Computed values

Calculations on PtIr in I4_1/amd with DFT-PBEsol yield a cell volume per atom of 14.5 Å³/atom.
Calculations on Y2CoNi4Si3 in P-4m2 (-1% uniaxial strain along [100]) with TPSS yield a magnetic moment per atom of 0.21 μ_B/atom.
With B3PW91, we obtain for C6Br6 in P2_1/c a computed bandgap energy of 3.98 eV.
Calculations on SrSiCl6 in Fm-3m with DFT-PBEsol yield a cell volume per atom of 32.2 Å³/atom.
With DFT-HSE06, we obtain for L12 Ni3Fe in Pm-3m a K0 of 181 GPa.
Calculations on PtMoHfS6 in Cm with r2SCAN+rVV10 yield a mean Mo-site bond distance (CN = 6) of 2.432 angstrom.
Calculations on V2Ta2Si4As3P in I4mm with r2SCAN+SOC yield an E_form of -0.50 eV/atom.
Calculations on Hf2Mn2CSi2 in I4/mmm (non-spin-polarized) with AM05 (remark: doubtful: it includes the strain energy of another functional's geometry) yield a ΔE vs. FM start of 30.21 meV per Mn atom.
Calculations on 4H-SiC (+1.5% shear deformation between [1-100] and [11-20]) with DFT-PBEsol yield a computed lowest direct bandgap of 3.176 eV. In experiments on unstrained SiC (cubic, F-43m), the smallest direct gap is 6.0 eV (300 K).
With DFT-r2SCAN, we obtain for AgRh7 in Fm-3m (+2.4% isotropic strain within the (001) plane) a mean density of states in a window of roughly ±0.2 eV centred on EF of 1.500 states/eV per atom, a ΔE vs. the undeformed cell of 16.19 meV atom⁻¹ and an average in-plane stress (tensile positive) of 7.263 GPa.
Calculations on ZnMg4SeTe4 in Imm2 with DFT-PBEsol yield an E_form of -0.80 eV/atom.
With DFT-r2SCAN, we obtain for Al3InP2SbAs in Cm (+2% biaxial (100) strain at constant perpendicular cell length) an electron effective mass m* of 0.15 mₑ.
With DFT-PBEsol, we obtain for Pb2TlKBr6 in R3 a cell volume per atom of 37.2 Å³/atom.
Calculations on NiScSb in F-43m (lattice parameters set to LuNiSb values) with DFT-r2SCAN yield a K0 of 80 GPa.
With DFT-r2SCAN, we obtain for Y3ScO6 in R-3 (+2.25% biaxial strain in the (10-10) plane) a cell volume per atom of 14.5 Å³/atom.
With PET-OMat-S+D3(BJ) (machine-learned potential), we obtain for TiSn4S4Se6 in P3m1 a cell volume per atom of 23.6 Å³/atom.
Calculations on Al4Ca4P4CN3 in I4mm with DFT-r2SCAN yield a computed bandgap energy of 0.00 eV.
With DFT-PBEsol, we obtain for PdNiRh4Hf2 in Cmmm a mass per unit volume of 13.39 g/cm^3, a mean nearest-neighbor separation of 2.692 angstrom, a cell length a of 7.578 angstrom, a unit-cell edge length b of 7.839 angstrom, a c of 3.899 angstrom and a mean Hf-site bond distance (CN = 12) of 2.736 angstrom.
Calculations on GeH2Br2 in C2/c with r2SCANh yield a computed lowest direct bandgap of 5.391 eV.
Calculations on CdMg5SSe5 in P3m1 with DFT (LDA) yield a computed lowest direct bandgap of 1.948 eV.
Calculations on C8H18N2O4 in C2/m (at 1 GPa) with mTASK (remark: doubtful) yield an electron effective mass m* of 2.80 mₑ.
With DFT-HSE06, we obtain for Sc3SnO2 in P63/mmc (on the lattice of Sc3SnN2) a computed bandgap energy of 0.00 eV.
With AM05, we obtain for PdTl2F3Br in Amm2 a directionally averaged hole effective mass (harmonic mean) of 1.068 mₑ.
With PET-OMat-S (machine-learned potential), we obtain for Zn8HgBeSe6Te4 in C2 a lowest zone-centre optic mode frequency (negative when imaginary) of 28.81 cm⁻¹.